Within LDA, Zn-Zr co-doped wurtzite AlN with 16.7% Zn and 16.7% Zr on the cation sites ((0001)-oriented film at -1% biaxial strain, single Al₃₂Zn₈Zr₈N₄₈ special quasirandom structure, monodomain) (remark: not checked against measurements) is found to have an elastic stiffness coefficient c11 (Voigt notation) of 318 GPa, an elastic stiffness coefficient c12 (Voigt notation) of 156 GPa, an elastic stiffness coefficient c13 (Voigt notation) of 134 GPa, an elastic stiffness coefficient c33 (Voigt notation) of 280 GPa and an elastic stiffness coefficient c44 (Voigt notation) of 83 GPa.
Within HSE06, an N vacancy near the interface of Al2O3 on Al0.25Ga0.75N(0001) (4.0 Å into the Al0.25Ga0.75N from interface 1, the Ga face, (0001), of Al0.25Ga0.75N against Al2O3, at a site bonded to 2 Al + 2 Ga) (remark: one site in one model) is found to have a net spin polarization N↑ − N↓ in charge state +2 of 1 μB, a shortest Al-Ga distance across the vacancy in charge state +2 of 3.51 Å and a largest atomic Hirshfeld spin population, on Ga, charge state +2 of 0.18 μB.